LaMo(PO4)2 (P-3m1, #164); r2SCAN+U; La 5d orbital occupancy per atom: 1.0; lanthanum 5d band centre (filled states only, valence band top at zero): -4.01 eV; La 4f orbital occupancy per atom: 0.2; lanthanum 4f band centre (filled states only, valence band top at zero): -2.90 eV; Mo 4d orbital occupancy per atom: 4.0; molybdenum 4d band centre (filled states only, valence band top at zero): -2.65 eV
Sn3Sb (P4/mmm, #123); r2SCAN+rVV10; Sb 5p orbital occupancy per atom: 3.3; occupied Sb 5p band centre relative to E_F: -2.89 eV
Rb2BaInSb2 (Pmc21, #26); r2SCAN+rVV10; Rb 4p orbital occupancy per atom: 6.0; occupied Rb 4p band centre relative to E_F: -12.97 eV; Ba 5p orbital occupancy per atom: 6.0; occupied Ba 5p band centre relative to E_F: -13.99 eV; In 5s orbital occupancy per atom: 1.4; occupied In 5s band centre relative to E_F: -5.51 eV
VMnFeCo (F-43m, #216); r2SCAN; Co 3d orbital occupancy per atom: 7.8; occupied Co 3d band centre relative to E_F: -2.38 eV
Rh2Cm2O7 (Fd-3m, #227); r2SCAN; Rh 4d orbital occupancy per atom: 7.0; occupied Rh 4d band centre relative to E_F: -3.02 eV; Cm 6d orbital occupancy per atom: 1.1; band center ε_6d − E_F of occupied Cm states: -4.26 eV; Cm 5f orbital occupancy per atom: 7.1; band center ε_5f − E_F of occupied Cm states: -1.62 eV
K2MgAu4S4 (Ibam, #72); r2SCAN; K 3p orbital occupancy per atom: 6.0; potassium 3p band centre (filled states only, valence band top at zero): -13.51 eV; Au 5d orbital occupancy per atom: 9.6; gold 5d band centre (filled states only, valence band top at zero): -2.85 eV; S 3p orbital occupancy per atom: 5.0; sulfur 3p band centre (filled states only, valence band top at zero): -2.62 eV
KLaSiSe4 (P21, #4); r2SCAN+rVV10; K 3p orbital occupancy per atom: 6.0; potassium 3p band centre (filled states only, valence band top at zero): -13.26 eV; La 5d orbital occupancy per atom: 1.7; La 4f orbital occupancy per atom: 0.2; lanthanum 4f band centre (filled states only, valence band top at zero): -1.07 eV; Si 3p orbital occupancy per atom: 2.3
FePt4 (I4/m, #87); r2SCAN; Fe 3d orbital occupancy per atom: 6.4; occupied Fe 3d band centre relative to E_F: -3.75 eV; Pt 5d orbital occupancy per atom: 9.0; occupied Pt 5d band centre relative to E_F: -3.53 eV
Ag3Zn3Al (P63/m, #176); r2SCAN; Ag 4d orbital occupancy per atom: 9.8; occupied Ag 4d band centre relative to E_F: -5.56 eV; Zn 3d orbital occupancy per atom: 10; occupied Zn 3d band centre relative to E_F: -7.90 eV; Al 3p orbital occupancy per atom: 3.0; occupied Al 3p band centre relative to E_F: -3.56 eV
ScCl (R-3m, #166); r2SCAN+rVV10; Sc 3d orbital occupancy per atom: 1.7; occupied Sc 3d band centre relative to E_F: -2.14 eV; Cl 3p orbital occupancy per atom: 5.4; occupied Cl 3p band centre relative to E_F: -5.86 eV
C9H15NO7 (P21, #4); r2SCAN+rVV10; N 2p orbital occupancy per atom: 3.9; nitrogen 2p band centre (filled states only, valence band top at zero): -8.12 eV
Mg6NiIn3 (Pnnm, #58); r2SCAN; Ni 3d orbital occupancy per atom: 9.2; occupied Ni 3d band centre relative to E_F: -1.48 eV; In 5s orbital occupancy per atom: 1.5; occupied In 5s band centre relative to E_F: -5.51 eV; In 5p orbital occupancy per atom: 3.1; occupied In 5p band centre relative to E_F: -2.74 eV
Y2Cu(SO4)2(TeO3)2 (P-1, #2); r2SCAN; Y 4d orbital occupancy per atom: 1.1; yttrium 4d band centre (filled states only, valence band top at zero): -4.33 eV; Cu 3d orbital occupancy per atom: 9.2; copper 3d band centre (filled states only, valence band top at zero): -1.90 eV; Te 5s orbital occupancy per atom: 1.4; tellurium 5s band centre (filled states only, valence band top at zero): -8.60 eV
C10H10Fe2O6Se2Sn (P-1, #2); r2SCAN+rVV10; Fe 3d orbital occupancy per atom: 6.9; iron 3d band centre (filled states only, valence band top at zero): -1.77 eV; Sn 5s orbital occupancy per atom: 1.0; tin 5s band centre (filled states only, valence band top at zero): -6.86 eV; Sn 5p orbital occupancy per atom: 1.7; tin 5p band centre (filled states only, valence band top at zero): -2.52 eV
Ir2TiSi (Cmcm); r2SCAN; Ir 5d orbital occupancy per atom: 8.0; occupied Ir 5d band centre relative to E_F: -3.92 eV; Ti 3d orbital occupancy per atom: 2.8; occupied Ti 3d band centre relative to E_F: -3.00 eV; Si 3p orbital occupancy per atom: 2.9; occupied Si 3p band centre relative to E_F: -5.47 eV
AuSiTe (C2/m, #12); r2SCAN+rVV10; Te 5p orbital occupancy per atom: 4.2; occupied Te 5p band centre relative to E_F: -3.34 eV
Mn4Si5O15 (P-1, #2); r2SCAN+U; Mn 3d orbital occupancy per atom: 5.0; manganese 3d band centre (filled states only, valence band top at zero): -3.07 eV; Si 3p orbital occupancy per atom: 0.9; silicon 3p band centre (filled states only, valence band top at zero): -5.72 eV; O 2p orbital occupancy per atom: 5.2; oxygen 2p band centre (filled states only, valence band top at zero): -4.05 eV
LaY4Sc (C2/m); r2SCAN; Sc 3d orbital occupancy per atom: 1.6; occupied Sc 3d band centre relative to E_F: -0.77 eV
Sc6Sb2Te3Se (C2/m, #12); r2SCAN; Te 5s orbital occupancy per atom: 1.7; occupied Te 5s band centre relative to E_F: -12.62 eV; Te 5p orbital occupancy per atom: 4.7; occupied Te 5p band centre relative to E_F: -4.24 eV; Se 4p orbital occupancy per atom: 4.7; occupied Se 4p band centre relative to E_F: -5.38 eV
Ca2RuRh3Si4 (P-4m2, #115); r2SCAN; Ru 4d orbital occupancy per atom: 7.7; occupied Ru 4d band centre relative to E_F: -2.52 eV; Rh 4d orbital occupancy per atom: 8.5; occupied Rh 4d band centre relative to E_F: -3.27 eV; Si 3p orbital occupancy per atom: 2.9; occupied Si 3p band centre relative to E_F: -3.68 eV
Cu3(SeO3)2Cl2 (C2/m, #12); r2SCAN+U+rVV10; O 2p orbital occupancy per atom: 4.9; oxygen 2p band centre (filled states only, valence band top at zero): -3.41 eV
Cs3VO2(SO4)2 (P2/c); r2SCAN; O 2p orbital occupancy per atom: 4.9; oxygen 2p band centre (filled states only, valence band top at zero): -2.54 eV
VNiIrGa (I-4m2, #119); r2SCAN; V 3d orbital occupancy per atom: 3.9; occupied V 3d band centre relative to E_F: -2.51 eV; Ni 3d orbital occupancy per atom: 8.8; occupied Ni 3d band centre relative to E_F: -2.36 eV; Ir 5d orbital occupancy per atom: 8.0; occupied Ir 5d band centre relative to E_F: -3.76 eV
La4CSeS2 (P2/m, #10); r2SCAN+rVV10; La 5d orbital occupancy per atom: 2.0; La 4f orbital occupancy per atom: 0.2; occupied La 4f band centre relative to E_F: -2.37 eV; C 2p orbital occupancy per atom: 3.2; occupied C 2p band centre relative to E_F: -1.43 eV; Se 4p orbital occupancy per atom: 4.4
C10H18P2Pb (C2/c, #15); r2SCAN+rVV10; P 3p orbital occupancy per atom: 3.1; phosphorus 3p band centre (filled states only, valence band top at zero): -2.84 eV; H 1s orbital occupancy per atom: 0.6; hydrogen 1s band centre (filled states only, valence band top at zero): -5.29 eV
BaAgCrSe3 (P21/m, #11); r2SCAN; Ag 4d orbital occupancy per atom: 9.8; silver 4d band centre (filled states only, valence band top at zero): -4.21 eV; Ba 5p orbital occupancy per atom: 6.0; barium 5p band centre (filled states only, valence band top at zero): -13.38 eV; Cr 3d orbital occupancy per atom: 4.7; chromium 3d band centre (filled states only, valence band top at zero): -2.49 eV
Ti4Nb4Rh (I4/mmm, #139); r2SCAN; Ti 3d orbital occupancy per atom: 2.8; occupied Ti 3d band centre relative to E_F: -1.37 eV; Nb 4d orbital occupancy per atom: 4.4; occupied Nb 4d band centre relative to E_F: -1.65 eV; Rh 4d orbital occupancy per atom: 8.3; occupied Rh 4d band centre relative to E_F: -3.14 eV
Sn2I3Br (P-3m1, #164); r2SCAN+rVV10; Sn 5s orbital occupancy per atom: 2.0; tin 5s band centre (filled states only, valence band top at zero): -5.42 eV; Sn 5p orbital occupancy per atom: 1.6; I 5p orbital occupancy per atom: 5.2; iodine 5p band centre (filled states only, valence band top at zero): -2.15 eV; Br 4p orbital occupancy per atom: 5.4
W5Mo4 (C2/m, #12); r2SCAN; W 5d orbital occupancy per atom: 4.9; occupied W 5d band centre relative to E_F: -3.17 eV; Mo 4d orbital occupancy per atom: 5.2; occupied Mo 4d band centre relative to E_F: -3.10 eV
Sn5SbSe7 (Cmcm, #63); r2SCAN+rVV10; Sn 5s orbital occupancy per atom: 1.8; occupied Sn 5s band centre relative to E_F: -6.06 eV; Sn 5p orbital occupancy per atom: 1.8; Sb 5s orbital occupancy per atom: 1.9; occupied Sb 5s band centre relative to E_F: -8.88 eV; Sb 5p orbital occupancy per atom: 2.5
FrLuF4 (C2/c, #15); r2SCAN; Lu 5d orbital occupancy per atom: 1.0; lutetium 5d band centre (filled states only, valence band top at zero): -2.46 eV; Lu 4f orbital occupancy per atom: 14; lutetium 4f band centre (filled states only, valence band top at zero): -0.45 eV; F 2p orbital occupancy per atom: 5.6; fluorine 2p band centre (filled states only, valence band top at zero): -1.85 eV
La3IrAg2 (Cmmm); r2SCAN; Ag 4d orbital occupancy per atom: 9.7; occupied Ag 4d band centre relative to E_F: -5.13 eV